First-principles data

epsilon-ZrH2 (space group I4/mmm) | GGA-PBEsol | rise of pressure for each kelvin at fixed volume and 300 K by PBEsol: 2.35 MPa/K | absolute value of the mean linear thermal expansion at 300 K by PBEsol: 6.2 10⁻⁶/K
L12 HfAl3 (space group Pm-3m) | GGA-PBEsol | rise of pressure for each kelvin at fixed volume and 300 K by PBEsol: 3.78 MPa/K
tetragonal LaTcPO (space group P4/nmm) | GGA-PBEsol | rise of pressure for each kelvin at fixed volume and 300 K by PBEsol: 1.97 MPa/K
hexagonal ZrMoC2 (space group P63/mmc) | GGA-PBEsol | rise of pressure for each kelvin at fixed volume and 300 K by PBEsol: 3.85 MPa/K
hexagonal HfTi4Ta (space group P6/mmm) | GGA-PBEsol | rise of pressure for each kelvin at fixed volume and 300 K by PBEsol: 2.98 MPa/K | absolute value of the mean linear thermal expansion at 300 K by PBEsol: 7.6 10⁻⁶/K
monoclinic TcSiP (space group C2/m) | GGA-PBEsol | rise of pressure for each kelvin at fixed volume and 300 K by PBEsol: 3.48 MPa/K
B2 MgTl | GGA-PBEsol | rise of pressure for each kelvin at fixed volume and 300 K by PBEsol: 3.46 MPa/K | adiabatic warming under pressure at 300 K by PBEsol: 15.3 K/GPa
PrOs2B2 (space group Fddd) | GGA-PBEsol | rise of pressure for each kelvin at fixed volume and 300 K by PBEsol: 2.66 MPa/K | absolute value of the mean linear thermal expansion at 300 K by PBEsol: 4.4 10⁻⁶/K